Crystal, Space group, Theory, Remark, Hole conductivity effective mass (directional harmonic mean) [m0]
Pb4SnSeTe4, R-3m, optB88-vdW, doubtful, 0.112
InGa₅Se₅S, Cm, rev-vdW-DF2, -, 0.190